crystal, theory, metal–substrate distance [Å]
Pt(111) deposited on orthorhombic perovskite-type NaTaO3(120), r2SCAN+rVV10, 1.87